Simulation summary

According to SevenNet-l3i5 (machine-learned potential), cubic Ba<sub>2</sub>IrSe<sub>6</sub>Sr (Fm-3m) has a formation energy per atom of -0.99 eV per atom.
At the DD-RSH-CAM level, cubic CO<sub>2</sub> (Pa-3) shows a theoretical band gap of 12.59 eV.
At the DFT (PBEsol) level, orthorhombic GaLuO<sub>3</sub> (Imma) shows a lowest ω<sub>opt</sub>(Γ) (< 0 if imaginary) of -106.4 cm⁻¹, an average high-frequency dielectric constant of 4.584 and a polarization-averaged long-wavelength refractive index of 2.141.
At the SevenNet-l3i5 (machine-learned potential) level, CoTi3Cu4 (P4mm) (+1.8% shear strain between [110] and [001]) shows a strain energy per atom of 0.809 meV per atom and a shearing stress of 1.085 GPa.
At the DFT (PBEsol) level, hexagonal Co<sub>7</sub>Pd<sub>2</sub> (P-62m) shows a net spin moment of 1.39 Bohr magnetons per atom.
According to PET-MAD-S 1.6 (machine-learned potential), orthorhombic TaW<sub>7</sub> (Cmmm) has a θ<sub>D</sub> from the mean sound velocity of 326.7 K.
At the HSE06 hybrid DFT level, PbTi2SnO6 (Fm-3m) (at 2 GPa) shows a theoretical minimum direct energy gap of 2.265 eV.
According to BEEF-vdW, monoclinic B<sub>2</sub>Ge<sub>2</sub>H<sub>12</sub>N<sub>2</sub> (P2<sub>1</sub>/c) has a CBM effective mass of 0.99 m_e.
At the DFT (PBEsol) level, Bi2AsS2 (C2/m) shows an absorption edge at α = 10 μm⁻¹ of 1.017 eV, a reflectance (589 nm) of 49.93 %, a n(589 nm) of 5.233, an extinction coefficient at 589 nm of 1.718, a n(193 nm) of 0.850 and an extinction coefficient at 193 nm of 2.043.
According to HSEsol, Ba2Mg6Si2Ge (Ima2) has a theoretical band gap of 0.00 eV.
According to r2SCAN meta-GGA, LaPd3 (P63/mmc) has an average DOS within approximately ±0.4 eV of the Fermi level of 0.352 states/eV per atom.
At the r2SCAN meta-GGA level, triclinic CdGe<sub>2</sub>O<sub>5</sub> (P-1) shows a CBM effective mass of 0.26 m_e.
At the MACE-MPA-0 (machine-learned potential) level, tetragonal Al<sub>2</sub>CaO<sub>6</sub>Zr (P4/mmm) (remark: without LO-TO splitting) shows a highest-frequency Γ mode without LO–TO splitting of 818 cm⁻¹.
At the r2SCAN meta-GGA level, V5Ir (Cmmm) (at 8 GPa) (remark: doubtful: two programs disagree under PBEsol) shows a n(589 nm) of 3.494, an extinction coefficient at 589 nm of 4.180 and an extinction coefficient at 193 nm of 2.628.
According to DFT (PBEsol), rhombohedral BiCl<sub>6</sub>K (R-3m) has a CBM effective mass of 0.44 m_e.
According to r2SCAN meta-GGA, triclinic AsGa<sub>4</sub>InPSb<sub>3</sub> (P1) (remark: doubtful: the gap is so narrow that the bands may be inverted) has a CBM effective mass of 0.03 m_e.